DFT results

r²SCAN+rVV10 predicts that Na(CH4ON2)Cl·H2O (space group C2, no. 5) has a conduction-band density-of-states effective mass of 0.58 mₑ, an effective density of states in the conduction band at 300 K of 1.1e+19 cm^-3, an energy of the next conduction band above the lowest one of 1.11 eV, an effective hole mass of 5.3 mₑ, a density of states effective mass of holes of 9.2 mₑ and a valence band effective density of states N_v at 300 K of 7e+20 cm^-3.
r2SCAN predicts that SrCaTi2Ge2O10 (space group P21, no. 4) has a conduction-band density-of-states effective mass of 1.5 mₑ, an effective density of states in the conduction band at 300 K of 4.8e+19 cm^-3, an energy of the next conduction band above the lowest one of 0.12 eV, an effective hole mass of 3.2 mₑ, a density of states effective mass of holes of 6.2 mₑ and a valence band effective density of states N_v at 300 K of 3.9e+20 cm^-3.